Task: estimate the HSE06@PBE result for a nanosheet of Sn₃S₂Se₄ (R3) (2 ML) (remark: doubtful).
Answer: electron affinity 5.2 eV